BeP₂ (C2/c, monoclinic) was studied in HSE06 with spin-orbit coupling where it matters, at 300 K, where its m*_DOS,h (HSE06) equals 0.67 mₑ.
The (110) surface of Mg4NiPb (P4/nbm) (no spin) was studied in r2SCAN, where its surface energy per unit area equals 0.68 J m⁻².
Within r²SCAN+rVV10, RhCd₁₂As₂₃ (P1, triclinic) is found to have a formation energy of -0.09 eV/atom.
Within PBEsol, Sc₂ZnN (Cmcm, orthorhombic) is found to have a G of 66 GPa and an elastic modulus of 167 GPa.